formula; symmetry; theory; remark; photon energy at which absorption reaches 1 per μm [eV]
clinopyroxene CaZnGe2O6; C2/c; r²SCAN with independent particles and HSE06's gap, where absorption reaches 1 per μm; by direct transitions alone, 0.49 eV above the indirect gap; 5.04